DFT results

Task: estimate the DFT (r2SCAN) result for NiVB$_{2}$ (Pnma).
Answer: Im ε$_{inter}$ at ħω = 3 eV 16 and Im ε$_{inter}$ at ħω = 5 eV 9.8

Q: What does r2SCAN+rVV10 give for EuFrCl$_{3}$ (P4/mbm)?
A: The formation energy from the elements is -2.61 eV atom⁻¹.

Q: What does DFT (r2SCAN) give for Ga$_{4}$Au$_{3}$IrY$_{2}$ (P$\bar{4}$m2)?
A: The spectral width of the indefinite-permittivity range is 0.00 eV and the average imaginary part of the interband relative permittivity (800–2500 nm) is 32.

Q: What does hybrid DFT (HSE06) give for Rb$_{2}$Cs$_{2}$P$_{2}$O$_{7}$ (C2/m)?
A: The calculated E$_{g}$ is 6.32 eV.

Q: What does DFT (r2SCAN) give for SnAg$_{3}$Ba$_{2}$ (Fmmm)?
A: The Bader partial charge averaged over Ba sites is 1.30 e, the Bader partial charge averaged over Ag sites is -0.59 e and the Bader partial charge averaged over Sn sites is -0.82 e.

Q: What does DFT (r2SCAN) give for YRhGa6 (P4/mmm)?
A: The formation energy from the elements is -0.51 eV atom⁻¹.

Task: estimate the r2SCAN+rVV10 result for MnPt3O8 (R-3m).
Answer: bulk modulus 89 GPa

Q: What does DFT (r2SCAN) give for Ag$_{2}$MgBa (Pmmn)?
A: The Bader partial charge averaged over Ba sites is 1.21 e, the Bader partial charge averaged over Mg sites is 1.25 e and the Bader partial charge averaged over Ag sites is -1.23 e.

Task: estimate the r2SCAN+rVV10 result for MgAgTlCl$_{6}$ (P$\bar{3}$1c).
Answer: formation energy from the elements -1.31 eV atom⁻¹

Task: estimate the r2SCAN+rVV10 result for Mn$_{2}$TeSe$_{3}$ (P$\bar{3}$m1).
Answer: absolute local spin moment on Te including SOC 0.21 μB, absolute local spin moment on Se including SOC 0.18 μB and spin contribution to the total magnetic moment with SOC 6.19 μB per formula unit

Task: estimate the DFT (r2SCAN) result for Ga$_{2}$Ti (I4$_{1}$/amd) (remark: metallic, and in good metals electrons carry most of the heat).
Answer: Wiedemann–Franz estimate of κ$_{e}$ at T = 300 K 35 W/m-K, K/G 1.53, compressional wave velocity 5.70 km/s, transverse wave speed c$_{T}$ 3.37 km/s, average sound velocity 3.73 km/s, Θ$_{D}$ 447 K and minimum lattice thermal conductivity κ$_{min}$ 1.1 W/m-K

Task: estimate the DFT (r2SCAN) result for CuYSrSeS$_{2}$ (Cmcm).
Answer: energy separation ΔE to the next valence band 0.00 eV

Task: estimate the DFT (r2SCAN) result for SnTiAg$_{2}$S$_{4}$ (Pmn2$_{1}$).
Answer: main component V$_{zz}$ of the EFG tensor at Ag 3.60 ×10²¹ V/m², EFG asymmetry parameter η at the Ag site 0.88, main component V$_{zz}$ of the EFG tensor at Ti 1.43 ×10²¹ V/m², EFG asymmetry parameter η at the Ti site 0.09, Ti quadrupolar coupling constant C$_{Q}$ (absolute value) 8.56 MHz and max. NQR freq. (Ti) 1.83 MHz

Task: estimate the DFT (r2SCAN) result for NpNa$_{2}$KO$_{4}$ (Fmmm).
Answer: electron density-of-states effective mass 18 m_e, conduction-band effective DOS at 300 K 1.9e+21 cm⁻³, energy of the next same-spin conduction band above the lowest conduction band 0.03 eV, effective mass of holes 13 m_e, valence-band density-of-states effective mass 13 m_e and valence-band effective DOS at 300 K 1.2e+21 cm⁻³

Task: estimate the r2SCAN+rVV10 result for C15H12N4OS (P-1).
Answer: mean C Bader volume 9.4 Å^3, mean H Bader volume 5.7 Å^3, mean O Bader volume 14.8 Å^3, mean N Bader volume 14.2 Å^3 and mean S Bader volume 26.2 Å^3

Task: estimate the DFT (r2SCAN) result for SnAlGa$_{5}$ (P4/mmm).
Answer: perceptual lightness L* 96, CIE 1976 a* coordinate 0.00, CIELAB b* 1 and chroma C* 1